{"compound": "Si3Ge:V (P-4m2, [V] = 7.5×10²⁰ cm⁻³, 2.08% of Si sites)", "system": "ordered alloy host, neutral dopants in a periodic supercell, site with 2 Si and 2 Ge neighbors, lattice fixed at undoped r2SCAN values, C2v site, without spin-orbit coupling", "method": "LAK on r2SCAN geometries", "remark": "not checked against measurements; another form is close in energy, and other methods may prefer it", "mean position of the majority-spin V d level within the valence band, referenced to Ev [eV]": -0.60, "bottom of the majority-spin V d level in the valence band (above the valence band edge) [eV]": -1.29, "upper edge of the majority-spin V d band in the valence band, relative to the VBM [eV]": -0.23, "V d level filling (majority spin, valence band) [%]": 100, "share on V of the majority-spin V d level in the valence band [%]": 50}